DFT results

We ran PET-MAD-S 1.6 (machine-learned potential) on FrZnAs [P-6m2] and found that its bulk modulus B is 35 GPa.

We ran DFT-HSE06 on ZnAl2Ga2RuSc3 [Amm2, no. 38] and found that its bulk modulus B is 100 GPa.

When Zr4Sb2AsP [P-3m1] is calculated with DFT-PBEsol, the bulk modulus B is 121 GPa.

We ran PBEsol+D3 on H6SeSBr2 [R3m, no. 160] (remark: doubtful: it relaxed to a cell whose proportions differ from the given one's by over 8%) and found that its bulk modulus B is 25 GPa.

When TaY4N5 [I4, no. 79] is calculated with DFT-PBEsol, the bulk modulus B is 171 GPa.

We ran MACE-MPA-0 (machine-learned potential) on PdLa [P21/m, no. 11] and found that its bulk modulus B is 60 GPa.

We ran DFT-PBEsol on LuYGe2O7 [C2, no. 5] and found that its bulk modulus B is 130 GPa.

When GaCu3Ca2 [P63/mmc, no. 194] is calculated with DFT-PBEsol, the bulk modulus B is 72 GPa.

We ran GFN1-xTB (tight binding) on zinc-blende GeC and found that its bulk modulus B is 159 GPa.

We ran DFT (LDA) on AlScCl6 [R3, no. 146] and found that its bulk modulus B is 24 GPa.

When Y2RuFe3 [P63/mmc] is calculated with DFT-PBEsol, the bulk modulus B is 125 GPa.

When CuAg2AsO4 [P1, no. 1] is calculated with MACE-MPA-0 (machine-learned potential), the bulk modulus B is 58 GPa.

We ran DFT-PBEsol on CuRuNb [I4mm, no. 107] and found that its bulk modulus B is 222 GPa.

When PdAu7 [Fm-3m] is calculated with EAM (force field), the bulk modulus B is 171 GPa.

We ran DFT-PBEsol on V2Nb4TaN7 [P-6m2, no. 187] and found that its bulk modulus B is 341 GPa.

We ran MACE-MPA-0 (machine-learned potential) on V3Se3S [Cm, no. 8] (remark: doubtful: it relaxed to a cell whose proportions differ from the given one's by over 8%) and found that its bulk modulus B is 64 GPa.

When CoLa4Sb2 [Cmmm, no. 65] is calculated with SevenNet-0 (machine-learned potential) (remark: doubtful: it relaxed to a cell whose proportions differ from the given one's by over 8%), the bulk modulus B is 59 GPa.

We ran rev-vdW-DF2 on Sb2OSSe [C2/m] and found that its bulk modulus B is 29 GPa.

We ran DFT (LDA) on AlGaTi [I41/amd, no. 141] and found that its bulk modulus B is 123 GPa.

When TaLaSr2O6 [C2/m, no. 12] is calculated with DFT-r2SCAN, the bulk modulus B is 135 GPa.

We ran PET-MAD-S 1.6 (machine-learned potential) on Ga4SeS3Te2 [Cm, no. 8] and found that its bulk modulus B is 29 GPa.

When Na2FrP [Pmmn, no. 59] is calculated with DFT-PBEsol, the bulk modulus B is 16 GPa.

When MgCdZnSe3 [P63mc] is calculated with DFT-PBEsol, the bulk modulus B is 53 GPa.

When Rh2Ir7 [P-31m, no. 162] is calculated with PET-MAD-S 1.6 (machine-learned potential), the bulk modulus B is 277 GPa.

We ran SevenNet-l3i5 (machine-learned potential) on AuLaAs [P63/mmc, no. 194] (remark: doubtful: it relaxed to a cell whose proportions differ from the given one's by over 8%) and found that its bulk modulus B is 70 GPa.

We ran SevenNet-0 (machine-learned potential) on Zn6Ti [R-3m, no. 166] and found that its bulk modulus B is 67 GPa.

When BaInAlTe4 [P4/nbm] is calculated with PET-MAD-S 1.6+D3(BJ) (machine-learned potential), the bulk modulus B is 24 GPa.

We ran SevenNet-l3i5 (machine-learned potential) on CuIr4 [I4/m, no. 87] and found that its bulk modulus B is 299 GPa.

When Cs2NbCl4Br2 [I4/mmm] is calculated with DFT-PBEsol, the bulk modulus B is 12 GPa.

When Sc3Se2S2 [C2/m, no. 12] is calculated with PET-OMAD-S (machine-learned potential), the bulk modulus B is 63 GPa.

We ran DFT-PBEsol on CoRu2Sc3 [P4/mmm, no. 123] and found that its bulk modulus B is 147 GPa.

When Al2AgAu2Ca [P-3m1, no. 164] is calculated with MACE-MPA-0 (machine-learned potential), the bulk modulus B is 65 GPa.